{"compound": "AgLaSeSO8", "space_group": "#156", "system": "under biaxial strain of +2.4% in the (0001) plane", "method": "HSE", "calculated energy gap [eV]": 4.80}
{"compound": "Na2TlNbO4", "space_group": "I-42m", "system": "+2% biaxial strain in the (110) plane", "method": "HSE", "calculated energy gap [eV]": 4.53}
{"compound": "Pd2Si (palladium silicide)", "space_group": "#189", "system": "uniaxial [11-20] strain of -0.75%", "method": "LAK", "calculated energy gap [eV]": 0.00, "measured": "unstrained Pd2Si (P-62m): band gap = 0 eV (a metal, no gap)"}
{"compound": "Al4Ir5Hf", "space_group": "#123", "system": "uniaxially strained by +2.25% along [001], zero transverse strain", "method": "GGA-PBEsol", "calculated energy gap [eV]": 0.00}
{"compound": "MgPt8", "space_group": "I4/mmm", "method": "PBEsol+SOC", "calculated energy gap [eV]": 0.00}
{"compound": "ZnCuAgY3Mg3", "space_group": "#174", "method": "GGA-PBEsol", "calculated energy gap [eV]": 0.00}
{"compound": "Ta2ZnTiLa2O2", "space_group": "#115", "method": "GGA-PBEsol", "calculated energy gap [eV]": 0.00}
{"compound": "Mg2PbSnSe2Te2", "space_group": "#156", "system": "under biaxial strain of -2% in the (0001) plane", "method": "HSE", "calculated energy gap [eV]": 1.41}